First-principles data

1. Cu(100), with half a layer of Cl in fourfold hollows (c(2×2)), reaction Cl* + H2 → H* + HCl, 1.01 nm² cell, gas at 10 Pa: transition-state theory on optB88-vdW//r²SCAN+rVV10 (remark: r2SCAN+rVV10 missed its lab check on barriers) kB T² d ln k/dT for the reaction from the adsorbed state at 250 °C 1.34 eV, log10 of the forward rate constant from the adsorbed state (s⁻¹) at 250 °C -3.9, log kb (base 10, backward reaction, s⁻¹) at 250 °C 4.6, decadic logarithm of the reaction probability per incident molecule at 250 °C -15.6
2. RhSi (rhodium silicide) [No. 62], suspended (001)-oriented film, 0.64 nm in thickness,, 8-atomic-layer slab, Si-terminated on both sides, unrelaxed spacing of 0.93 Å to the subsurface Rh layer: DFT (r2SCAN) geometry-optimised interlayer separation (layers 1 and 2 from the top) 0.862 Å, geometry-optimised interlayer separation (layers 2 and 3 from the top) 0.437 Å, geometry-optimised interlayer separation (layers 3 and 4 from the top) 1.049 Å
3. O at an interstitial site in amorphous In-Zn oxide (In:Zn = 5:1 at. ratio), at a site where it relaxes in charge state 0 to a peroxide ion, with O–In bonds of 2.19, 2.20 and 2.64 Å on one O and 2.13 and 2.29 Å on the other: DD-PBE0 (remark: a learned potential made the glass; not checked against measurements, and a related check on crystals missed; a single hole may be bound too weakly; one site in one model; includes a lasting rearrangement of the glass) U_eff -0.62 eV
4. Zn-substituted polar orthorhombic Hf0.5Zr0.5O2 with Zn on 3.12% of cation sites and 1.56% of the O sites vacant to compensate it, (001) film, equibiaxial strain +2%, one SQS realization, cell contents Zr16Hf15ZnO63: DFT (PBEsol) (remark: not checked against measurements) direction-averaged clamped-strain static permittivity 26.7, static dielectric constant perpendicular to the film plane at constant strain 27.4, tr(ε∞)/3 5.27, long-axis (a) static dielectric constant, strain-clamped 22.4, low-frequency dielectric constant along [010], clamped cell 30.4, static relative permittivity εr along the polar c-axis at constant strain 27.4
5. cubic Y2O3 [Ia-3], vacancy of Y, charge -2, spin 1/2, on the Y site with 6 O at a mean 2.28 Å, about C1 symmetry, nucleus: Y with 6 O at 2.20 to 2.37 Å, 2.29 Å from the atom with the most spin: DD-PBE0 on HSE06 geometries (remark: this charge is never the stable one; the isotropic part lacks core polarization) ⁸⁹Y Fermi contact coupling a_iso 7.63 MHz, ⁸⁹Y uniaxial hyperfine constant (A∥ − a_iso)/2 -0.17 MHz
6. CHCHCCH(ads) on Ru(10-15): r²SCAN+rVV10//rev-vdW-DF2 (remark: the same calculation in rev-vdW-DF2 missed its lab check) formation energy referenced to gas-phase CH4 and H2 3.48 eV
7. α-cristobalite SiO2(101) with 4.9 single silanols per nm², RuO4 adsorbed, 1.63 nm² cell: r²SCAN+rVV10 (remark: not checked against measurements) energy of molecular adsorption, with negative values meaning bound -0.45 eV
8. bare NiAl(110) versus amorphous SiO2 with 4.1 OH per nm², initial uptake of MoCl5 after the inhibitor aniline (100 Pa; a layer with a one-molecule gap in each cell wherever it stays), precursor at 10 Pa: transition-state theory on r²SCAN+rVV10 (no better than guessing on published processes) (remark: this method missed its lab check on sticking probabilities; first steps on ideal surfaces, not a film's selectivity; one patch of a glass that a learned potential made; the slab has a lower form; this approach missed its lab check on selectivity) decades of uptake selectivity, NiAl(110) over SiO2, at 250 °C 1.0, decades of uptake selectivity, NiAl(110) over SiO2, at 400 °C 1.8, decades of uptake selectivity, NiAl(110) over SiO2, at 550 °C 2.2
9. gas-phase dissociative ionization e⁻ + AlH2(nPr) → AlH2⁺ + nPr + 2 e⁻: ωB97M-V//ωB97X-D3(BJ) (remark: not checked against measurements) 0 K thermochemical limit for the reaction 10.32 eV
10. monoclinic (P21/c) Hf0.5Zr0.5O2 with Si on 3.12% of the cation sites, stress-free, one quasi-random Zr16Hf15SiO64 cell: hybrid DFT (HSE06) (remark: not checked against measurements) computed band gap (counting any defect levels) 5.47 eV
11. YAl3N4 [No. 8], Co_Y, ordered alloy: r²SCAN with HSE06 band edges (remark: a further charge may be stable; this method missed its lab check) highest stable defect charge state 2 e, minimum stable charge state -1 e
12. a-InGaZnO4 model prepared by cooling at 3 K/ps, O atom (bonded to 1 In and 2 Ga; 3.29 Å from the defect) at interstitial H (charge -1; as H on metal; nearest metals Zn at 1.7 Å, In at 1.8 Å, In at 2.8 Å, Ga at 3.3 Å and Zn at 3.5 Å): DFT (r2SCAN) (remark: not checked against measurements; a learned potential made the glass; usually not the lowest form at this charge; without the cell's charged background, about 0.2 eV higher per unit of positive charge; with the core hole its sign may differ) initial-state O 1s core-level shift (CLS) from the mean O binding energy in the defect-free film 0.42 eV, defect-induced initial-state shift in the O 1s binding energy of the same atom 0.36 eV
13. gaseous NBr3, name: nitrogen tribromide: ωB97M-V//ωB97X-D3(BJ) (remark: not checked against measurements) adiabatic IP 8.99 eV, electron affinity (vertical) 1.54 eV, adiabatic electron affinity (AEA) 2.43 eV
14. Al(C2H5)2 adsorbed on Al/Ni-terminated NiAl(110): RPBE//rev-vdW-DF2 (remark: the same calculation in rev-vdW-DF2 missed its lab check) formation energy w.r.t. Al(s) + CH4(g) + H2(g) 2.72 eV
15. bare (110)-oriented tungsten surface, C atom (in C8H22MoN4; bonded to 3 H and N; one of 5 alike) of reacted Mo(NMe2)4 (split into C8H22MoN4 (on W) and 2 × H (on W)), coverage 0.88 × 10¹⁴ cm⁻²: PBEsol ΔSCF on r²SCAN+rVV10 geometries (remark: its lab check passed, but had no case like this; other products may be lower) EB(C 1s) (EF = 0, calibrated to one experimental line) 285.14 eV
16. perovskite SrTiO3/SrHfO3 (111) superlattice, repeating sequence of 2 then 2 cation planes, unstressed cell: DFT (PBEsol) (remark: not checked against measurements) formation energy relative to 0.5 perovskite SrTiO3 + 0.5 perovskite SrHfO3 78.8 meV per formula unit
17. gas-phase reaction AlH3(NMe3) → AlH3 + NMe3: a collision-limit estimate on r²SCAN-D4//PBE0-D3(BJ) (remark: not checked against measurements) log10(k∞,max/s⁻¹) at 200 °C 2.5, log10(k∞,max/s⁻¹) at 300 °C 5.1, log10(k∞,max/s⁻¹) at 400 °C 6.9
18. NH2/NH-terminated β-Si3N4(0001) (6.0 NH2 nm⁻², 6.0 NH nm⁻²), band of the N-H stretch of weakly hydrogen-bonded NH bonded to two Si (one mode per cell) at the reacting site before the step N-MoF5* + NH3 → N-MoF4(NH2)* + HF (earlier: MoF6 binds at N-H and loses F as HF; one surface proton had also moved), cell area 1.5 nm²: r²SCAN+rVV10 (remark: such values missed their lab check in r2SCAN+rVV10) vibrational frequency in the harmonic approximation 3358 cm⁻¹, harmonic wavenumber after deuteration (H → D) 2454 cm⁻¹
19. bare Mo(110), surface Mo atom (bonded to 10 Mo, and to Cl and In of the adsorbate; 0.1 Å above the adsorbate-free surface's top heavy atom) beside reacted InCl3 (split into In (on Mo) and 3 × Cl (on Mo)), coverage 0.89 per nm²: PBEsol ΔSCF on r²SCAN+rVV10 geometries (remark: its lab check passed, but had no case like this; other products may be lower) EB(Mo 3d5/2) (EF = 0, calibrated to one experimental line) 227.77 eV, EB(Mo 3d5/2) − EB(substrate Mo 3d5/2) -0.12 eV
20. the first transition state in the aqueous cleavage of the Sn-O bond of Sn(OH)3-OSn(OH)3 (a cluster model of SnO2) by HF2⁻, 3 further explicit waters, etchant at 1 mol/L, a path on which the metal first binds the new group; at this point: Sn-F forms and H transfer: B3LYP-D4/C-PCM interatomic distance r(Sn-O) for the bond to the departing group 2.104 Å, imag. freq. (abs. value) 59 cm⁻¹, forming Sn–F bond distance 3.317 Å, angle between the forming bond and the leaving-group bond 77 deg
21. amorphous TiO2 with 4.1 OH per nm², reaction O-H* + hexyne → O-(hexyne·H)* (hexyne = 3-hexyne), 1.46 nm² cell: optB88-vdW//r²SCAN+rVV10 (remark: r2SCAN+rVV10 missed its lab check on barriers; one patch of a glass that a learned potential made; the saddle may be that of another motion) activation barrier relative to the adsorbed state 0.96 eV, ΔE‡ relative to the separated reactants -0.13 eV
22. gas-phase unimolecular decomposition of the CF3CH2OCF2CHF2 cation to the CHF2CF2OCH2 cation and neutral CF3, parent molecule: 1,1,2,2-tetrafluoroethyl 2,2,2-trifluoroethyl ether: ωB97M-V//ωB97X-D3(BJ) (remark: not checked against measurements) energy of dissociation at 0 K 0.83 eV
23. clean (100) surface of TiN, RuO4 adsorbed on a full inhibitor layer of CF3COOH (bound by CF3COOH → C2O2F3* + ½ H2; 5.6 per nm²), less one molecule per cell,, 1.78 nm² supercell: rev-vdW-DF2//r²SCAN+rVV10 (remark: not checked against measurements) energy of molecular adsorption, with negative values meaning bound -3.34 eV
24. gas-phase dissociative electron attachment e⁻ + Te(vinyl)Cl → Te(vinyl)⁻ + Cl: CCSD(T)//ωB97X-D3(BJ) (remark: not checked against measurements) 0 K thermochemical limit for the reaction 0.62 eV